Computed values

According to transition-state theory on rev-vdW-DF2//r²SCAN+rVV10, the reaction MoCl5 → MoCl4* + Cl* at a full inhibitor layer of butyltrihydroxysilane (bound by Si(nBu)(OH)3 → SiC4H11O3* + ½ H2; 5.2 per nm²), less one molecule per cell, on bare Mo(110) (1.54 nm² cell, gas at 10 Pa) (remark: not checked against measurements; each molecule is taken to wait as the bound ion; from a constrained structure, not a true saddle; the adsorbed precursor is ionized, so this holds only at about one per cell; the product can fall back, so it assumes a further step that takes 1 s; the reference layer relaxed to a lower form; the top is only an upper limit; the top may be a constrained point on the way into the layer; with estimated vibrations) has a log10 of the net rate per site in s⁻¹, ignoring competing reactions (250 °C) of -6.2, a log10 of the net rate per site in s⁻¹, ignoring competing reactions (400 °C) of -7.7 and a log10 of the net rate per site in s⁻¹, ignoring competing reactions (550 °C) of -8.9.